r²SCAN run on In₂Al₅P₃As₄ in R3m, [0001] axis strained uniaxially by -3% finished: lattice constant a = 4.067 Å, lattice constant c = 67.24 Å, density = 3.916 g/cm³, mean distance to the nearest neighbour = 2.418 Å, shortest distance from Al to its first shell of neighbours = 2.326 Å, longest distance from Al to its first shell of neighbours = 2.466 Å
r2SCAN+SOC run on indium zirconium fluoride In₂ZrF₆ in C2/m finished: volume = 19.3 Å³/atom
PET-OMAD-S (machine-learned potential) run on Ag₂GeSe₂Te in Imm2 finished: lowest optical phonon at the zone centre (negative if imaginary) = 26.37 cm⁻¹
HSEsol run on Cd₃TeS₂ in C2 finished: calculated band gap = 1.26 eV